First-principles data

formula & space group & functional & result \\
\hline
Nb$_5$WMn$_4$ & P4/mmm & r2SCAN & mean Nb Bader volume 14.3 Å^3; mean W Bader volume 18.5 Å^3; mean Mn Bader volume 14.5 Å^3 \\
Zr3Ta & Cmcm & r2SCAN & 4d orbital population per Zr atom (occupied states) 3.1; normalized first moment of the occupied Zr 4d projected density of states about E$_F$ -1.48 eV; 5d orbital population per Ta atom (occupied states) 4.0; normalized first moment of the occupied Ta 5d projected density of states about E$_F$ -1.40 eV \\
potassium hydrogen disulfate & P2$_1$/c & r2SCAN & effective mass m$_n$* for electrons 8° away from [10−1] 0.56 m0; m$_e$* along [101] 0.74 m0; electron effective mass along b 0.75 m0 \\
vanadium(V) oxyfluoride & P2$_1$/c & r2SCAN+rVV10 & 44 component of the elastic stiffness tensor in Voigt notation 19.1 GPa; 55 component of the elastic stiffness tensor in Voigt notation 20.6 GPa; 66 component of the elastic stiffness tensor in Voigt notation 13.1 GPa; 15 component of the elastic stiffness tensor in Voigt notation 1.1 GPa; 25 component of the elastic stiffness tensor in Voigt notation -1.2 GPa; 35 component of the elastic stiffness tensor in Voigt notation -9.7 GPa \\
HfPtSi & Pnma & r2SCAN & ρλ along the worst axis 206 ×10⁻¹⁶ Ω m² \\
CaCo$_2$(PO$_4$)$_2$ & C2/c & HSE06 & calculated band gap E$_g$ 4.42 eV \\
Sc$_2$Hf$_4$Ga$_3$N$_3$ & C2/c & r2SCAN & mean Sc Bader volume 10.5 Å^3; mean Hf Bader volume 14.0 Å^3; mean Ga Bader volume 23.9 Å^3; mean N Bader volume 12.6 Å^3 \\
C$_{16}$H$_{20}$Co$_3$N$_{14}$O$_{12}$ & P-1 & r2SCAN+rVV10 & bulk modulus B$_0$ 24 GPa \\